Computed values

Q: What does r²SCAN give for B on C's site next to a vacancy of Si in 4H-SiC (space group P63mc) (on the hexagonal site of C and the quasi-cubic site of Si, net spin 1 μB at charge -2 and 0 μB at charge -3) (remark: the same atoms are lower as another defect; such barriers missed their lab check, and real ones can be far lower)?
A: The classical barrier for electron capture at charge state -2 (configuration-coordinate diagram) is 0.00 eV and the Marcus electron-capture barrier, q = -2 is 0.00 eV.

Q: What does HISS give for S on N's site next to interstitial H in wurtzite GaN (space group P63mc) (net spin 0 μB at charge +2 and 1 μB at charge +1) (remark: one charge is never the lowest (negative U); the pair isn't bound at some charges; such barriers missed their lab check, and real ones can be far lower)?
A: The classical hole capture barrier at charge +1 from the configuration coordinate diagram is 2.05 eV.

Q: What does DD-r²SCAN give for Mg on Zn's site next to N on O's site in InGaZnO4 (space group P2/m) (with its cations ordered, on the O site with 2 Ga + 2 Zn neighbours at a mean 1.99 Å, net spin 1 μB at charge +2 and 0 μB at charge +1, in a metastable form at charge +1) (remark: one charge is never the lowest (negative U); the pair isn't bound at some charges; such barriers missed their lab check, and real ones can be far lower)?
A: The classical barrier for electron capture at charge state +2 (configuration-coordinate diagram) is 0.07 eV, the Marcus electron-capture barrier, q = +2 is 0.07 eV, the classical hole capture barrier at charge +1 from the configuration coordinate diagram is 0.11 eV and the Marcus hole-capture barrier, q = +1 is 0.09 eV.

Q: What does HSE06 give for a substitutional barium impurity at the zirconium site in monoclinic ZrO2 (spin state with total moment 1 μB for defect charge +1 and 0 μB for defect charge 0) (remark: the same atoms are lower as another defect; such barriers missed their lab check, and real ones can be far lower)?
A: The classical barrier for electron capture at charge state +1 (configuration-coordinate diagram) is 1.42 eV.

Q: What does r²SCAN give for a substitutional bismuth impurity at the titanium site in anatase TiO2 (space group #141) (spin state with total moment 1 μB for defect charge 0 and 0 μB for defect charge -1) (remark: one charge is never the lowest (negative U); from an extrapolated curve; such barriers missed their lab check, and real ones can be far lower)?
A: The classical barrier for electron capture at charge state 0 (configuration-coordinate diagram) is 0.00 eV.

Q: What does r²SCAN give for a substitutional nitrogen impurity at the sulfur site in zinc-blende ZnS (space group #216) (spin state with total moment 1 μB for defect charge 0 and 0 μB for defect charge -1) (remark: one vibration describes it poorly; one charge would lose its carrier to a band; from an extrapolated curve; such barriers missed their lab check, and real ones can be far lower)?
A: The classical hole capture barrier at charge -1 from the configuration coordinate diagram is 0.13 eV.

Task: estimate the r²SCAN result for the oxygen vacancy in MgO (space group #225) (spin state with total moment 0 μB for defect charge +2 and 1 μB for defect charge +1) (remark: such barriers missed their lab check, and real ones can be far lower).
Answer: classical barrier for electron capture at charge state +2 (configuration-coordinate diagram) 1.56 eV, Marcus electron-capture barrier, q = +2 1.54 eV, classical hole capture barrier at charge +1 from the configuration coordinate diagram 0.08 eV and Marcus hole-capture barrier, q = +1 0.07 eV

Q: What does HISS give for the magnesium–hydrogen complex (Mg_Al–H_i) in wurtzite AlN (space group #186) (spin state with total moment 1 μB for defect charge -1 and 0 μB for defect charge -2) (remark: one charge is never the lowest (negative U); the pair isn't bound at some charges; such barriers missed their lab check, and real ones can be far lower)?
A: The classical barrier for electron capture at charge state -1 (configuration-coordinate diagram) is 0.39 eV, the Marcus electron-capture barrier, q = -1 is 0.51 eV and the Marcus hole-capture barrier, q = -2 is 0.49 eV.

Q: What does DD-r²SCAN give for the carbon–hydrogen complex (C_O–H_i) in corundum (Al2O3) (net spin moment: 1 μB for charge +2, 0 μB for charge +1, metastable defect configuration for charge +2) (remark: one charge is never the lowest (negative U); such barriers missed their lab check, and real ones can be far lower)?
A: The classical hole capture barrier at charge +1 from the configuration coordinate diagram is 0.29 eV and the Marcus hole-capture barrier, q = +1 is 0.13 eV.

Q: What does r²SCAN give for the lithium–vacancy complex (Li_Ga–V_O) in beta-Ga2O3 (space group #12) (Ga site with 4 O neighbours at a mean 1.84 Å and O site with 3 Ga neighbours at a mean 1.91 Å, magnetic moment 2 μ_B at q = +2 and 1 μ_B at q = +1) (remark: one charge would lose its carrier to a band; from an extrapolated curve; such barriers missed their lab check, and real ones can be far lower)?
A: The classical barrier for electron capture at charge state +2 (configuration-coordinate diagram) is 2.27 eV and the Marcus electron-capture barrier, q = +2 is 1.85 eV.

Q: What does r²SCAN give for Se on Zn's site in zinc-blende ZnSe (space group F-43m) (net spin 1 μB at charge +1 and 0 μB at charge 0) (remark: from an extrapolated curve; such barriers missed their lab check, and real ones can be far lower)?
A: The classical barrier for electron capture at charge state +1 (configuration-coordinate diagram) is 0.41 eV.

Task: estimate the DD-r²SCAN result for the oxygen–oxygen complex (O_i–O_i) in β-Si3N4 (spin state with total moment 1 μB for defect charge -1 and 0 μB for defect charge -2) (remark: from an extrapolated curve; such barriers missed their lab check, and real ones can be far lower).
Answer: classical hole capture barrier at charge -2 from the configuration coordinate diagram 0.58 eV

Q: What does r²SCAN give for the oxygen–vacancy complex (O_As–V_As) in zinc-blende GaAs (net spin moment: 1 μB for charge +1, 0 μB for charge 0, metastable defect configuration for charge +1) (remark: one charge is never the lowest (negative U); one vibration describes it poorly; from an extrapolated curve; such barriers missed their lab check, and real ones can be far lower)?
A: The classical hole capture barrier at charge 0 from the configuration coordinate diagram is 0.05 eV and the Marcus hole-capture barrier, q = 0 is 0.01 eV.

Q: What does DD-r²SCAN give for the tin vacancy in rutile SnO2 (spin state with total moment 2 μB for defect charge -2 and 1 μB for defect charge -3) (remark: one charge is never the lowest (negative U); such barriers missed their lab check, and real ones can be far lower)?
A: The classical barrier for electron capture at charge state -2 (configuration-coordinate diagram) is 0.02 eV, the Marcus electron-capture barrier, q = -2 is 0.01 eV and the Marcus hole-capture barrier, q = -3 is 0.45 eV.

Q: What does r²SCAN give for Co on Y's site in cubic Y2O3 (space group Ia-3) (on the Y site with 6 O neighbours at a mean 2.28 Å, net spin 5 μB at charge +3 and 6 μB at charge +2) (remark: the same atoms are lower as another defect; may be a broken-symmetry spin state; the spin is unsure; one charge would lose its carrier to a band; the host also self-traps holes; from an extrapolated curve; such barriers missed their lab check, and real ones can be far lower)?
A: The classical hole capture barrier at charge +2 from the configuration coordinate diagram is 0.45 eV and the Marcus hole-capture barrier, q = +2 is 0.43 eV.

Task: estimate the HISS result for B on Be's site in wurtzite BeO (space group P63mc) (net spin 1 μB at charge 0 and 0 μB at charge -1) (remark: one charge is never the lowest (negative U); such barriers missed their lab check, and real ones can be far lower).
Answer: classical barrier for electron capture at charge state 0 (configuration-coordinate diagram) 0.06 eV, Marcus electron-capture barrier, q = 0 0.04 eV and Marcus hole-capture barrier, q = -1 2.18 eV

Q: What does r²SCAN give for the nitrogen–vacancy complex (N_O–V_Zn) in wurtzite ZnO (space group #186) (spin state with total moment 2 μB for defect charge -1 and 1 μB for defect charge -2) (remark: one charge is never the lowest (negative U); from an extrapolated curve; such barriers missed their lab check, and real ones can be far lower)?
A: The classical hole capture barrier at charge -2 from the configuration coordinate diagram is 0.15 eV.

Task: estimate the r²SCAN result for the silicon–hydrogen complex (Si_Hf–H_i) in monoclinic HfO2 (space group #14) (spin state with total moment 0 μB for defect charge +1 and 1 μB for defect charge 0) (remark: one charge is never the lowest (negative U); one vibration describes it poorly; from an extrapolated curve; such barriers missed their lab check, and real ones can be far lower).
Answer: classical barrier for electron capture at charge state +1 (configuration-coordinate diagram) 0.30 eV and Marcus electron-capture barrier, q = +1 0.22 eV

Q: What does r²SCAN give for a substitutional copper impurity at the lanthanum site in A-type La2O3 (spin state with total moment 2 μB for defect charge +2 and 1 μB for defect charge +1) (remark: it has rearranged away from the named sites; the same atoms are lower as another defect; one charge would lose its carrier to a band; the host also self-traps holes; from an extrapolated curve; such barriers missed their lab check, and real ones can be far lower)?
A: The classical hole capture barrier at charge +1 from the configuration coordinate diagram is 0.15 eV and the Marcus hole-capture barrier, q = +1 is 0.15 eV.

Q: What does DD-r²SCAN give for the arsenic–vacancy pair (E center) (As_Ge–V_Ge) in diamond-cubic Ge (spin state with total moment 1 μB for defect charge -2 and 0 μB for defect charge -3) (remark: less sure for a partly filled level; depends on the cell's size; from an extrapolated curve; such barriers missed their lab check, and real ones can be far lower)?
A: The classical hole capture barrier at charge -3 from the configuration coordinate diagram is 1.99 eV.

Q: What does HISS give for the tin–vacancy complex (Sn_In–V_O) in c-In2O3 (at the In site with 6 O neighbors (average distance 2.19 Å), spin moment 0 μB in the +3 charge state and 1 μB in the +2 charge state) (remark: one charge is never the lowest (negative U); the pair isn't bound at some charges; the host also self-traps holes; such barriers missed their lab check, and real ones can be far lower)?
A: The classical hole capture barrier at charge +2 from the configuration coordinate diagram is 1.10 eV.

Q: What does HSE06 give for a substitutional tin impurity at the hafnium site in zircon-type HfSiO4 (spin state with total moment 0 μB for defect charge 0 and 1 μB for defect charge -1) (remark: one charge is never the lowest (negative U); such barriers missed their lab check, and real ones can be far lower)?
A: The classical barrier for electron capture at charge state 0 (configuration-coordinate diagram) is 0.08 eV and the Marcus electron-capture barrier, q = 0 is 0.07 eV.

Task: estimate the DD-r²SCAN result for a substitutional nitrogen impurity at the oxygen site in rutile GeO2 (space group #136) (net spin moment: 0 μB for charge +5, 1 μB for charge +4, metastable defect configuration for charge +5) (remark: it has rearranged away from the named sites; the same atoms are lower as another defect; an unsure charge correction; from an extrapolated curve; such barriers missed their lab check, and real ones can be far lower).
Answer: classical barrier for electron capture at charge state +5 (configuration-coordinate diagram) 1.31 eV

Task: estimate the HSE06 result for the oxygen vacancy in zircon (ZrSiO4) (net spin moment: 1 μB for charge -1, 0 μB for charge -2, metastable defect configuration for charge -1) (remark: the spin is unsure; a lower electronic state was found; such barriers missed their lab check, and real ones can be far lower).
Answer: classical barrier for electron capture at charge state -1 (configuration-coordinate diagram) 0.05 eV and Marcus electron-capture barrier, q = -1 0.04 eV

Q: What does r²SCAN give for the tin–vacancy complex (Sn_Si–V_Si) in low quartz (SiO2) (spin state with total moment 0 μB for defect charge -2 and 1 μB for defect charge -3) (remark: the same atoms are lower as another defect; a lower electronic state was found; it has rearranged away from the named sites; one charge is never the lowest (negative U); an unsure charge correction; one vibration describes it poorly; such barriers missed their lab check, and real ones can be far lower)?
A: The classical barrier for electron capture at charge state -2 (configuration-coordinate diagram) is 1.56 eV.

Q: What does r²SCAN give for Bi on B's site in cubic BAs (space group F-43m) (net spin 1 μB at charge +1 and 0 μB at charge 0) (remark: such barriers missed their lab check, and real ones can be far lower)?
A: The classical hole capture barrier at charge 0 from the configuration coordinate diagram is 0.56 eV.

Q: What does HSE06 give for a substitutional nitrogen impurity at the oxygen site in C-type Sc2O3 (spin state with total moment 2 μB for defect charge +3 and 1 μB for defect charge +2) (remark: one charge is never the lowest (negative U); such barriers missed their lab check, and real ones can be far lower)?
A: The classical barrier for electron capture at charge state +3 (configuration-coordinate diagram) is 2.25 eV, the Marcus electron-capture barrier, q = +3 is 1.93 eV, the classical hole capture barrier at charge +2 from the configuration coordinate diagram is 0.01 eV and the Marcus hole-capture barrier, q = +2 is 0.01 eV.

Q: What does r²SCAN give for a substitutional nitrogen impurity in diamond (C) (spin state with total moment 1 μB for defect charge 0 and 0 μB for defect charge -1) (remark: such barriers missed their lab check, and real ones can be far lower)?
A: The classical barrier for electron capture at charge state 0 (configuration-coordinate diagram) is 0.00 eV and the Marcus electron-capture barrier, q = 0 is 0.00 eV.

Task: estimate the DD-r²SCAN result for the phosphorus–vacancy complex (P_Ge–V_Ge) in zinc-blende SiGe (space group #216) (atomically ordered alloy, net magnetization 1 μB/cell (q = 0), 0 μB/cell (q = -1)) (remark: the same atoms are lower as another defect; it has rearranged away from the named sites; a lower electronic state was found; one vibration describes it poorly; from an extrapolated curve; such barriers missed their lab check, and real ones can be far lower).
Answer: classical hole capture barrier at charge -1 from the configuration coordinate diagram 0.26 eV and Marcus hole-capture barrier, q = -1 0.08 eV

Task: estimate the HISS result for C on O's site in HfZrO4 (space group Pc) (on the O site with 2 Hf + 2 Zr neighbours at a mean 2.19 Å, net spin 1 μB at charge +3 and 0 μB at charge +2) (remark: it has rearranged away from the named sites; such barriers missed their lab check, and real ones can be far lower).
Answer: classical barrier for electron capture at charge state +3 (configuration-coordinate diagram) 0.79 eV and Marcus electron-capture barrier, q = +3 0.59 eV